We ran r²SCAN, with faces that a learned potential relaxed and DFT didn't on Sn7O8 (F-43m) and found that its 5 nm particle formation energy from slabs optimized with a machine learning potential rather than DFT is -1.293 eV atom⁻¹.
Measurements on HfSiO4 (hafnon, zircon type, I41/amd) find a density of 7 g/cm³. We ran r²SCAN on hafnium orthosilicate (Cmcm) and found that its ρ is 6.15 g/cm³, its energy above the convex hull of competing phases is 162 meV per atom and its cohesive energy (E_coh) is 7.02 eV atom⁻¹.
When Bi2SF4 (Cmcm) is calculated with r²SCAN+rVV10, the magnetic moment per atom is 0.00 μB per atom.
When RuIr3Te8 (P-3m1) is calculated with r²SCAN, the incompressibility is 51 GPa.